{"formula": "HfMoCN", "sg": "P3m1, #156", "xc": "DFT-PBEsol", "heat of formation [eV atom⁻¹]": -0.5}
{"formula": "CaY3Al8", "sg": "R3m, #160", "xc": "PET-OMAD-S (machine-learned potential)", "heat of formation [eV atom⁻¹]": -0.5}
{"formula": "LaFeGa5", "sg": "P4/mmm, #123", "xc": "DFT-r2SCAN", "remark": "not the ground state; doubtful", "heat of formation [eV atom⁻¹]": -0.3}
{"formula": "CsRbCaH4", "sg": "Cmcm, #63", "xc": "SCAN+rVV10", "heat of formation [eV atom⁻¹]": -0.5}
{"formula": "Ba2CaTcO6", "sg": "I4/m, #87", "xc": "DFT-HSE06", "remark": "doubtful: it includes the strain energy of another functional's geometry", "heat of formation [eV atom⁻¹]": -2.4}
{"formula": "ZrCrSe4", "sg": "P2/m", "xc": "vdW-DF-C09", "remark": "doubtful: it includes the strain energy of another functional's geometry", "heat of formation [eV atom⁻¹]": -0.9}
{"formula": "MoMnAs", "sg": "P-43m, #215", "xc": "PET-OMat-S (machine-learned potential)", "heat of formation [eV atom⁻¹]": 0.0}
{"formula": "Al4BPAs4", "sg": "Imm2, #44", "xc": "DFT-PBEsol", "heat of formation [eV atom⁻¹]": -0.2}
{"formula": "Zr4MoIr3", "sg": "I4/mmm, #139", "xc": "DFT-r2SCAN", "heat of formation [eV atom⁻¹]": -0.8}
{"formula": "LiCa5Hg5Sn", "sg": "Imm2, #44", "xc": "r2SCAN+D3(BJ)-ATM", "remark": "doubtful: it includes the strain energy of another functional's geometry", "heat of formation [eV atom⁻¹]": -0.6}
{"formula": "La2W2C3", "sg": "C2/m, #12", "xc": "GAM", "heat of formation [eV atom⁻¹]": 0.4}
{"formula": "TiWS3Se", "sg": "P3m1, #156", "xc": "rVV10", "heat of formation [eV atom⁻¹]": -1.0}
{"formula": "Sn3C4", "sg": "C2/m, #12", "xc": "DFT-HSE06", "remark": "doubtful: it includes the strain energy of another functional's geometry", "heat of formation [eV atom⁻¹]": 1.0}
{"formula": "In2Ga5P5Sb2", "sg": "R3m", "xc": "DFT-r2SCAN", "heat of formation [eV atom⁻¹]": -0.3}
{"formula": "FeSCl7", "sg": "P1, #1", "xc": "vdW-DF2", "remark": "doubtful: it includes the strain energy of another functional's geometry", "heat of formation [eV atom⁻¹]": -0.6}
{"formula": "TaMo2S3Se3", "sg": "Cm, #8", "xc": "N12", "remark": "doubtful: it includes the strain energy of another functional's geometry", "heat of formation [eV atom⁻¹]": -0.8}